Simulation summary

## lone zinc atom on a free-standing one-layer 1H-WSe2 membrane with one vacant Se column (two Se atoms missing)
HSE06+rVV10 on r2SCAN+rVV10 geometries results
remark: not checked against measurements; assumes that the spin changes freely
barrier to cross the sheet from its landing position: 1.88 eV

## one Li atom adsorbed on free-standing monolayer graphene with a pentagon-heptagon grain boundary of tilt angle 21.8°
rev-vdW-DF2 on r2SCAN+rVV10 geometries results
remark: not checked against measurements
barrier to cross the sheet from its landing position: 3.43 eV

## single Cu atom on freestanding pristine monolayer InSe
HSE06+rVV10 on r2SCAN+rVV10 geometries results
remark: not checked against measurements; may not be converged; a trap on the path costs more to leave
barrier to cross the sheet from its landing position: 0.14 eV

## single Au atom on free-standing monolayer 1H-WS2 with a V_WS6 vacancy complex (one W and its six S neighbours missing)
r2SCAN+rVV10 results
remark: not checked against measurements; the empty opening is metastable; the atom falls into the opening, which then holds it; leaving the opening costs more
barrier to cross the sheet from its landing position: 0.00 eV

## isolated Cr atom on a suspended pristine 1H-MoS2 monolayer
rev-vdW-DF2 on r2SCAN+rVV10 geometries results
remark: not checked against measurements; assumes that the spin changes freely
barrier to cross the sheet from its landing position: 2.16 eV

## Sc single atom + V_S(top) in free-standing 1T-ZrS2 monolayer
rev-vdW-DF2 on r2SCAN+rVV10 geometries results
remark: not checked against measurements; may not be converged; a trap on the path costs more to leave
Ea for penetration of the sheet from above, from the landing site: 1.17 eV
through-sheet diffusion barrier from below, starting at the landing site: 1.44 eV

## one Pd atom on free-standing monolayer GaS with one S vacancy in the upper face
r2SCAN+rVV10 results
remark: not checked against measurements; from below, a trap on the path costs more to leave
Ea for penetration of the sheet from above, from the landing site: 3.08 eV
through-sheet diffusion barrier from below, starting at the landing site: 0.39 eV

## one Bi atom on free-standing single-layer 1H-MoS2 with a lone substitutional Nb on one Mo position
RPBE on r2SCAN+rVV10 geometries results
remark: not checked against measurements; assumes that the spin changes freely
barrier to cross the sheet from its landing position: 7.30 eV

## one Zn atom on free-standing pristine graphene
HSE06+rVV10 on r2SCAN+rVV10 geometries results
remark: not checked against measurements
barrier to cross the sheet from its landing position: 11.11 eV

## one W atom on free-standing graphene with a six-atom hole (one ring) whose 6 rim atoms are replaced by O
RPBE on r2SCAN+rVV10 geometries results
remark: not checked against measurements; assumes that the spin changes freely
barrier to cross the sheet from its landing position: 1.32 eV

## Ru/1H-WS2 free-standing monolayer with two adjacent top-face S monovacancies (one Ru atom)
rev-vdW-DF2 on r2SCAN+rVV10 geometries results
remark: not checked against measurements; assumes that the spin changes freely
Ea for penetration of the sheet from above, from the landing site: 3.25 eV
through-sheet diffusion barrier from below, starting at the landing site: 1.04 eV

## one W atom on free-standing monolayer 1H-MoS2 with one S vacancy in the upper face, at 6% biaxial tension
r2SCAN+rVV10 results
remark: not checked against measurements
Ea for penetration of the sheet from above, from the landing site: 1.20 eV
through-sheet diffusion barrier from below, starting at the landing site: 1.20 eV